Simulation summary

With r²SCAN+U+rVV10 shifted to the HSE06 gap, we obtain for NaTlFe2I8 (C2/m) a refractive index at 589 nm for light polarized at 41° to a of 2.55, a principal refractive index at 589 nm (13° from b) of 2.62 and a refractive index n for 589 nm light polarised at 39° to the c axis of 2.73.